germanium, Nb_Ge defect, at the measured lattice, charge -1, spin 1, about Td symmetry, nucleus: Ge with 4 Ge at 2.44 to 2.45 Å, 4.04 Å from the atom with the most spin, mean of 12 alike by DD-PBE0 on HSE06 geometries (remark: the isotropic part lacks core polarization) -> ⁷³Ge Fermi contact hyperfine interaction -9.89 MHz, ⁷³Ge anisotropic hf coupling A_aniso (A∥ = A_iso + 2A_aniso) -0.26 MHz
alpha-quartz germania, Y_Ge defect, charge +1, spin 1, about C1 symmetry, nucleus: Ge with 4 O at 1.73 to 1.78 Å, 1.78 Å from the atom with the most spin by PBEsol on HSE06 geometries (remark: a lower, rearranged state exists; the ground state is unsure; the isotropic part lacks core polarization) -> ⁷³Ge Fermi contact hyperfine interaction 13.5 MHz, ⁷³Ge anisotropic hf coupling A_aniso (A∥ = A_iso + 2A_aniso) -0.18 MHz
zinc-blende SiGe [F-43m, #216], Cr_Si defect, an ordered alloy, charge -1, spin 3/2, about C3v symmetry, nucleus: Ge with 4 Si at 2.40 to 2.41 Å, 6.06 Å from the atom with the most spin, mean of 6 alike by HSE06 hybrid DFT (remark: may be spin-contaminated; the isotropic part lacks core polarization) -> ⁷³Ge Fermi contact hyperfine interaction 1.76 MHz, ⁷³Ge anisotropic hf coupling A_aniso (A∥ = A_iso + 2A_aniso) 0.31 MHz